Calculated properties

| crystal | system | theory | remark | ground-state q_Bader(Zr) [e] | Bader charge on Zr in the core-hole state, including the charge of the hole [e] | Bader electron gain ΔN of the adsorbate in response to core ionization (overestimates the transferred charge) |
|---|---|---|---|---|---|---|
| hydroxylated monoclinic ZrO2(-111), with 4.5 bridging OH per nm² | Zr atom (in C7H12NOZr; bonded to O, N and 5 C, and to 2 O of the surface) of the adsorbed product of the step O-Zr(C5H5)(NMe2)2* + H2O → O-Zr(C5H5)(NMe2)(OH)* + HNMe2 (earlier: ZrCp(NMe2)3 binds at O-H and loses NMe2 as HNMe2), coverage 0.75 per nm² | r2SCAN on r2SCAN+rVV10 geometries | the product may have lower forms | 2.41 | 2.33 | 0.42 |
| (101) surface of α-cristobalite SiO2 with a single-silanol density of 4.9 nm⁻² | Zr atom (in Cl3H2HfO3Zr; bonded to 3 O, and to 2 O of the surface) of the adsorbed product of the step Zr-O-H* + HfCl4 → Zr-O-HfCl3* + HCl (earlier: ZrCl4 binds at O-H and loses Cl as HCl, then H2O replaces the grafted group's Cl with OH, releasing HCl (three times)), surface concentration Γ = 0.61 nm⁻² | r2SCAN on r2SCAN+rVV10 geometries | the product may have lower forms | 2.65 | 2.72 | 0.35 |